DFT results

Within r2SCAN+rVV10, L10-ordered MnGa (remark: not the ground state; doubtful: it relaxed to a cell whose proportions differ from the given one's by over 8%) is found to have a density of states N(E) averaged over approximately E<sub>F</sub> ± 0.4 eV of 0.560 states/eV per atom and a largest atomic spin magnetic moment of 3.668 μB.
VSSe in P3m1 (-1% biaxial strain in the (0001) plane) was studied in PBE+D3(BJ), where its density of states N(E) averaged over approximately E<sub>F</sub> ± 0.4 eV equals 0.526 states/eV per atom, its spin polarisation in the vicinity of the Fermi level equals -12.82 %, its largest atomic spin magnetic moment equals 0.746 μB, its strain-induced change in total energy equals 2.221 meV per atom and its average in-plane stress (tensile positive) equals -1.938 GPa.
monoclinic ordered Ta<sub>0.5</sub>Nb<sub>0.5</sub>Mo<sub>2</sub>P<sub>3</sub> in Cm (-4.5% biaxial strain in the (100) plane) was studied in PBEsol (remark: doubtful: the average over energy may be far from the value at the Fermi level itself, and can even change the other way), where its density of states N(E) averaged over approximately E<sub>F</sub> ± 0.4 eV equals 0.426 states/eV per atom.
TiW2NbO8 in Pmmm (+3% uniaxial strain along [010], other dimensions held) was studied in r2SCAN, where its density of states N(E) averaged over approximately E<sub>F</sub> ± 0.4 eV equals 0.477 states/eV per atom, its strain-induced change in total energy equals 17.22 meV per atom and its uniaxial tensile stress (negative in compression) equals 16.34 GPa.
orthorhombic WCoP in Pnma (+1% uniaxial strain along [010]) was studied in PW91, where its density of states N(E) averaged over approximately E<sub>F</sub> ± 0.4 eV equals 0.639 states/eV per atom, its strain-induced change in total energy equals 0.711 meV per atom and its uniaxial tensile stress (negative in compression) equals 2.257 GPa.
Within optB88-vdW, trigonal Al<sub>3</sub>B<sub>5</sub>N<sub>8</sub> in P3m1 is found to have a density of states N(E) averaged over approximately E<sub>F</sub> ± 0.4 eV of 0.167 states/eV per atom.
tetragonal SnCdBa<sub>2</sub>H<sub>8</sub> in P4mm was studied in PBE+D3(BJ), where its density of states N(E) averaged over approximately E<sub>F</sub> ± 0.4 eV equals 0.073 states/eV per atom.
Within LDA, orthorhombic AlAgTl<sub>4</sub>H<sub>8</sub> in Cmmm is found to have a density of states N(E) averaged over approximately E<sub>F</sub> ± 0.4 eV of 0.200 states/eV per atom.
orthorhombic Co<sub>2</sub>VTiSi<sub>2</sub> in Pmn2<sub>1</sub> (-0.75% biaxial strain in the (001) plane) was studied in LDA, where its density of states N(E) averaged over approximately E<sub>F</sub> ± 0.4 eV equals 0.818 states/eV per atom.
Within MS2, orthorhombic InAu<sub>5</sub> in Pmm2 is found to have a density of states N(E) averaged over approximately E<sub>F</sub> ± 0.4 eV of 0.302 states/eV per atom.
Within PBE, hexagonal Zr<sub>5</sub>HfN<sub>6</sub> in P-6m2 (+2.4% biaxial strain in the (11-20) plane) is found to have a density of states N(E) averaged over approximately E<sub>F</sub> ± 0.4 eV of 0.308 states/eV per atom, a strain-induced change in total energy of 21.99 meV per atom and an average in-plane stress (tensile positive) of 11.95 GPa.
Within PBE, trigonal Nb<sub>5</sub>Ti<sub>3</sub>C<sub>4</sub> in P3m1 is found to have a density of states N(E) averaged over approximately E<sub>F</sub> ± 0.4 eV of 0.678 states/eV per atom.
Ga3N2P in P3m1 (-1% biaxial strain in the (0001) plane) was studied in PBEsol, where its density of states N(E) averaged over approximately E<sub>F</sub> ± 0.4 eV equals 0.063 states/eV per atom, its strain-induced change in total energy equals 2.718 meV per atom and its average in-plane stress (tensile positive) equals -2.765 GPa.
orthorhombic AuInO in Cmme was studied in rSCAN, where its density of states N(E) averaged over approximately E<sub>F</sub> ± 0.4 eV equals 0.113 states/eV per atom.
Within PBEsol, monoclinic AlBAs<sub>2</sub> in Cm (+1% biaxial strain in the (001) plane) is found to have a density of states N(E) averaged over approximately E<sub>F</sub> ± 0.4 eV of 0.161 states/eV per atom, a strain-induced change in total energy of 1.385 meV per atom and an average in-plane stress (tensile positive) of 1.120 GPa.
Within revPBE, WS3 in P6/mmm is found to have a density of states N(E) averaged over approximately E<sub>F</sub> ± 0.4 eV of 0.513 states/eV per atom.
trigonal Mo<sub>2</sub>WTaN<sub>4</sub> in P3m1 was studied in PBEsol, where its density of states N(E) averaged over approximately E<sub>F</sub> ± 0.4 eV equals 0.408 states/eV per atom.
Within PBE, monoclinic ReMoW<sub>2</sub>Te<sub>8</sub> in Pm (-0.8% biaxial strain in the (001) plane) is found to have a density of states N(E) averaged over approximately E<sub>F</sub> ± 0.4 eV of 0.353 states/eV per atom.
Mo3ReS6Se2 in P3m1 (+1.5% shear strain between [1-100] and [11-20]) was studied in PBE+D3(BJ), where its density of states N(E) averaged over approximately E<sub>F</sub> ± 0.4 eV equals 0.217 states/eV per atom, its strain-induced change in total energy equals 0.982 meV per atom and its shear stress equals 1.199 GPa.
Within r2SCAN, IrV3O8 in C2/m is found to have a density of states N(E) averaged over approximately E<sub>F</sub> ± 0.4 eV of 0.363 states/eV per atom, a spin polarisation in the vicinity of the Fermi level of 87.23 % and a largest atomic spin magnetic moment of 0.751 μB.
NiO in Fm-3m was studied in rVV10 (remark: not the ground state), where its density of states N(E) averaged over approximately E<sub>F</sub> ± 0.4 eV equals 0.476 states/eV per atom, its spin polarisation in the vicinity of the Fermi level equals -4.25 % and its largest atomic spin magnetic moment equals 1.493 μB. In experiments on it, the ordered moment is 2 μB (for Ni, bulk).
trigonal ordered Sn<sub>0.25</sub>Si<sub>1.25</sub>Ge<sub>0.5</sub>C in P3m1 was studied in PBE, where its density of states N(E) averaged over approximately E<sub>F</sub> ± 0.4 eV equals 0.167 states/eV per atom.
trigonal Nb<sub>5</sub>ZrCN<sub>5</sub> in P3m1 was studied in LDA, where its density of states N(E) averaged over approximately E<sub>F</sub> ± 0.4 eV equals 0.293 states/eV per atom.
Within r2SCAN, triclinic Ti<sub>5</sub>HfN<sub>6</sub> in P-1 (-1.2% biaxial strain in the (100) plane) is found to have a density of states N(E) averaged over approximately E<sub>F</sub> ± 0.4 eV of 0.383 states/eV per atom, a strain-induced change in total energy of 5.902 meV per atom and an average in-plane stress (tensile positive) of -8.520 GPa.